Calculated properties

Calculations on Pd3Ge2O5 in Pmn21 with r2SCAN meta-GGA yield a density of 8.15 g/cm³, an energy above competing phases of 161 meV/atom, a cohesive energy of 4.47 eV/atom and a states at Fermi level of 0.36 per eV per atom.
Calculations on La2PdIrO6 in P2_1/c with r2SCAN meta-GGA yield a density of 8.56 g/cm³, an energy above competing phases of 101 meV/atom and a cohesive energy of 5.82 eV/atom.
Calculations on Ti2NbO5 in C2 with r²SCAN+U yield a density of 4.89 g/cm³ and an energy above competing phases of 69 meV/atom.
Calculations on Co2MnSiO6 in P2/c with r²SCAN+U yield a density of 4.16 g/cm³ and an energy above competing phases of 197 meV/atom.
With r2SCAN meta-GGA, we obtain for V3O4 in I4/mmm a density of 5.28 g/cm³, an energy above competing phases of 78 meV/atom, a cohesive energy of 6.10 eV/atom and a states at Fermi level of 0.57 per eV per atom.
Calculations on Y4TiF16 in P21 with r²SCAN+rVV10 yield a density of 4.24 g/cm³ and a cohesive energy of 6.03 eV/atom.
With r2SCAN meta-GGA, we obtain for NaCuMn3Se4 in P-43m a density of 4.31 g/cm³, an energy above competing phases of 41 meV/atom and a cohesive energy of 3.61 eV/atom.
Calculations on NbO2 in P2_1 (no spin) with r2SCAN meta-GGA yield a density of 5.82 g/cm³ and a cohesive energy of 6.78 eV/atom. Experiment gives NbO2 (tetragonal, I41/a) a density of 5.9 g/cm³ (theoretical density) and a cohesive energy of 6.9272 eV per atom (0 K).